DFT results

r2SCAN+rVV10 run on MgPdF6 (space group R-3), (01-12) surface finished: ionization potential (IP) = 9.43 eV
r2SCAN+rVV10 run on GaSbTe2 (space group R3m) finished: cell volume per atom = 31.1 Å^3/atom
DFT-r2SCAN run on Sc2ZrC2 (space group R-3m) finished: calculated density = 4.19 g/cc, E_hull (compound itself excluded from the hull) = 8 meV atom⁻¹, cohesive energy per atom = 6.54 eV per atom, Fermi-level density of states = 0.41 per eV per atom
DFT-HSE06 run on ordered In0.125Ga0.875N (space group F-43m) finished: calculated electronic band gap = 2.49 eV
r2SCAN+rVV10 run on Hg3Cd8OsSe12 (space group P1) finished: largest atomic magnetic moment = 0.90 Bohr magnetons, saturation magnetisation μ_0M_s = 0.00 T, energy by which FM order is favored over the best competing order = -19 meV per magnetic atom
DFT-r2SCAN run on Zr2CTe (space group P63/mmc) finished: calculated density = 7.33 g/cc, E_hull (compound itself excluded from the hull) = -29 meV atom⁻¹, cohesive energy per atom = 6.36 eV per atom, Fermi-level density of states = 0.21 per eV per atom
DFT-HSE06 run on orthorhombic Y2TiO5 finished: calculated direct band gap = 5.39 eV, calculated density = 4.76 g/cc, E_hull (compound itself excluded from the hull) = -29 meV atom⁻¹
DFT-r2SCAN run on half-Heusler TbNiSb (remark: 4f moments left out) finished: total magnetic moment per atom = 0.00 Bohr magnetons per atom
DFT-r2SCAN run on wolframite-type MnMoO4 finished: calculated density = 5.32 g/cc, E_hull (compound itself excluded from the hull) = -58 meV atom⁻¹, cohesive energy per atom = 5.53 eV per atom [measured: MnMoO4 (α, C2/m): density = 4.05 g/cm³ (297 K, pycnometry)]
r2SCAN, against HSE06's band edges run on ordered PbZr0.75Ti0.25O3 (space group I4mm), Sn_i finished: donor transition level below the conduction band minimum = 0.16 eV, depth of the defect's deepest level from the nearer band edge = 0.94 eV
DFT-r2SCAN run on La9Al3N2 (space group P4/mmm) finished: bulk modulus B0 = 53 GPa
DFT-r2SCAN run on beta-LiAsSe2 finished: total magnetic moment per atom = 0.00 Bohr magnetons per atom
DFT-r2SCAN run on CaSnGeO5 (space group P-1) finished: calculated density = 5.06 g/cc, E_hull (compound itself excluded from the hull) = -17 meV atom⁻¹, cohesive energy per atom = 5.23 eV per atom
DFT-r2SCAN run on ZrNi4Sn (space group F-43m), (110) surface finished: E_surf = 1.79 J/m²
the study of doping limits (r2SCAN, against HSE06's band edges) run on Sc2(SeO3)3 (space group P6_3/m) finished: upper limit of the Fermi level under n-type doping, measured down from the CBM = 1.55 eV
DFT-r2SCAN run on scheelite-type SrMoO4 (space group I41/a) finished: calculated density = 4.69 g/cc, E_hull (compound itself excluded from the hull) = -256 meV atom⁻¹, cohesive energy per atom = 5.90 eV per atom [measured: density = 4.701 g/cm³ (tetragonal, 298 K)]
the study of doping limits (r2SCAN, against HSE06's band edges) run on LiMgBO3 (space group C2/c) finished: p-type doping limit relative to the valence band maximum = 1.73 eV, upper limit of the Fermi level under n-type doping, measured down from the CBM = 2.00 eV
DFT-r2SCAN run on LaSbO4 (space group P2_1/c) finished: cell volume per atom = 13.8 Å^3/atom
DFT-HSE06 run on La15BiGa16O48 (space group R32) finished: formation energy per atom = -2.71 eV per atom
r2SCAN+U run on NaCa8SmTi10Si10O50 (space group P1) finished: formation energy per atom = -3.35 eV per atom
DFT-r2SCAN run on ThPSe (space group P4/nmm) finished: formation energy per atom = -1.64 eV per atom
DFT-r2SCAN run on Ba3SnO4 (space group P2_1/c) finished: rigidity modulus = 24 GPa, Young's modulus = 62 GPa
a search for surface states (r2SCAN) run on La2HfSe5 (space group Pnma) (remark: may differ on a face or cut of like energy) finished: calculated energy depth to which empty surface states extend into the bandgap = 0.00 eV, calculated extent of occupied surface states into the band gap = 0.00 eV, calculated energy range of the band gap covered by surface states = 0.00 eV
DFT-r2SCAN run on CaMgZn(001) surface (space group Amm2) finished: E_surf = 0.73 J/m²
DFT-r2SCAN run on Rh4Be3Si (space group I4/mmm) finished: bulk modulus B0 = 240 GPa
DFT-HSE06 run on Ge5Te6 (space group C2) finished: calculated electronic band gap = 0.39 eV
r2SCAN+U run on Mg14Ga2O17 (space group Fmm2) finished: calculated density = 3.92 g/cc
r2SCAN+U run on Sc11VW12O48 (space group P2/m) finished: rigidity modulus = 102 GPa, Young's modulus = 264 GPa
r2SCAN+rVV10 run on NaCl-type RbBr finished: calculated density = 3.42 g/cc, E_hull (compound itself excluded from the hull) = -312 meV atom⁻¹, cohesive energy per atom = 3.14 eV per atom [measured: density = 3.35 g/cm³ (single crystal, 300 K), cohesive energy = 3.05 eV per atom]
DFT-r2SCAN run on monoclinic FeGe(010) surface finished: electron work function = 4.80 eV
DFT-r2SCAN run on Ta2Rh5Ge (space group Pbam) finished: root-mean-square Fermi speed ⟨v_F²⟩^(1/2) = 2.35 10⁵ m/s, unscreened plasma frequency along a = 2.66 eV, plasma frequency along the b axis = 2.69 eV, ωp (E ∥ c) = 2.44 eV
DFT-r2SCAN run on Pd3Ga (space group I4/mmm) finished: formation energy per atom = -0.47 eV per atom